DFT results

Within HSE06 hybrid DFT, Cu2HgSnSe3S in Cm is found to have a ΔH_mix relative to Cu2HgSnSe4 (I-42m) and Cu2HgSnS4 (I-42m) of 2.252 meV atom⁻¹.

Gallium-site vanadium in 3R-CuGaO2 (25% V substitution) was studied in DFT (PBEsol), where its net spin magnetic moment per cell equals 2 μB and its maximum atom-resolved spin moment equals 1.806 μB.

PbCdS2 in Cm was studied in HSE06 hybrid DFT, where its theoretical widest band gap in the vicinity of the Fermi level equals 1.670 eV and its theoretical energy gap between occupied and unoccupied states equals 1.670 eV.

Within DFT (PBEsol), Ga substituting for Pd in MoSi2-type Ti2Pd in I4/mmm (1 in 9) is found to have a substitution energy E_sub of 0.54 eV.

Bi3SbS2Te4 in P1, No. 1 was studied in HSE06+D3(BJ), where its theoretical widest band gap in the vicinity of the Fermi level equals 0.697 eV and its theoretical energy gap between occupied and unoccupied states equals 0.697 eV.

Within v2-sregTM, the zirconium molybdenum phosphide ZrMo6P4 in P-6m2, No. 187 is found to have a N(E) within ~0.4 eV of E_F of 0.671 states/eV per atom.

Within HSE06 hybrid DFT, a neutral aluminum vacancy defect (next to 6 Al, 2 Mo, 2 Ni and 2 Ti) in intermetallic TiMoNi2Al4 in Pmm2, No. 25 (32-atom cell, chemical potentials of the pure elements) (remark: doubtful: it includes the strain energy of another functional's geometry) is found to have an E_form of 1.95 eV.

The (11-20) surface of YInSn in P3m1 (6.9 Å film) was studied in r2SCAN meta-GGA, where its vacuum work function equals 4.25 eV.

Within PET-OMat-S (machine-learned potential), intermetallic Sc3Zr (110) in P4/mmm, No. 123 (9.0 Å thick layer) is found to have a specific surface energy of 1.03 J/m2.

Ba5Sr2 in R-3m was studied in SevenNet-0 (machine-learned potential) (remark: without LO-TO splitting), where its maximum zone-center phonon frequency (no LO-TO splitting) equals 89 cm-1.

Within HISS, intermetallic HfTiRh6 in P4/mmm, No. 123 is found to have a N(E) within ~0.4 eV of E_F of 0.510 states/eV per atom.

Within HSEsol, the (001) surface of ZnMoO4 in P2/c (9.7 Å film) is found to have an electron affinity χ of 4.37 eV.

intermetallic Mg7In2Ga2 (100) in C2/m, No. 12 (10.3 Å thick layer) was studied in HSE06 hybrid DFT, where its theoretical VBM–CBM gap equals 0.00 eV.

Within DFT (PBEsol), neutral rhodium on the copper site (site 2 of 2) in intermetallic BaRhCu2 in R3m, No. 160 (periodic cell with 32 atoms) (remark: doubtful: the average over energy may be far from the value at the Fermi level itself, and can even change the other way) is found to have a N(E) within ~0.4 eV of E_F of 0.601 states/eV per atom.

The (11-20) surface of InAlSbAs in P3m1 (13.0 Å film) was studied in DFT (PBEsol), where its IP equals 4.92 eV.

Tin-site aluminum in intermetallic Ti2ZnSn in P4/mmm, No. 123 (1 out of 8) was studied in DFT-LDA (remark: doubtful: it includes the strain energy of another functional's geometry), where its substitution energy E_sub equals -0.12 eV.